Within PBE0-D3(BJ) on r²SCAN+rVV10 geometries, the reaction Si-C + NH3 → Si-NH2 + H-C of one molecule with one Si-C bond in non-crystalline SiCN hydrogenated to 39 at.% H (cell formula Si₃₆N₂₂C₂₈H₅₄) (one bond chosen as representative, 1.85 Å long, coordination 1 N + 3 C at the attacked Si and 1 H + 3 Si at the leaving C, angles to the bond at that C 104°, 111°, 116°) (remark: the same calculation in r2SCAN+rVV10 missed its lab check on reaction energies; the glass is a bond-switching model; other bonds change too) is found to have a reaction energy (from the free gas and the empty glass, negative if favourable) of 1.62 eV.
a-SiO₂ with one OH per six Si and one extra Ru atom (defect charge +2, E_F at mid-gap, mean over cells (lowest-energy site in each)) was studied in r2SCAN (remark: not checked against measurements; the glass is a bond-switching model), where its solution energy (against bulk Ru) equals 5.62 eV and its solution energy (against a free Ru atom) equals -0.65 eV.